DFT results

Calculations on Al on Hf's site next to Zr on Hf's site in monoclinic HfO2 (P21/c) (charge -1, atom: O with 1 Al at 1.94 Å, 1 Zr at 2.09 Å and 1 Hf at 2.14 Å, 1.9 Å from the defect) with r²SCAN ΔSCF (remark: such values missed their lab check) yield a core-level O 1s binding-energy shift (relative to the same site in the perfect crystal) of -0.42 eV, a core-level O 1s binding-energy shift (relative to the mean over O's sites in the perfect crystal) of -0.67 eV, an initial-state part of the O 1s shift (relative to the same site in the perfect crystal) of -0.39 eV and a final-state (screening) part of the O 1s shift (relative to the same site in the perfect crystal) of -0.03 eV. With PBEsol ΔSCF on r²SCAN geometries, we obtain for a Hf–vacancy defect pair (Hf_La–V_O) in A-type La2O3 (charge +1, on the O site with 6 La at 2.73 Å, atom: O with 1 Hf at 2.04 Å and 3 La at 2.43 to 2.48 Å, 2.0 Å from the defect) (remark: such values missed their lab check) a core-level O 1s binding-energy shift (relative to the same site in the perfect crystal) of 0.45 eV and a core-level O 1s binding-energy shift (relative to the mean over O's sites in the perfect crystal) of 0.57 eV.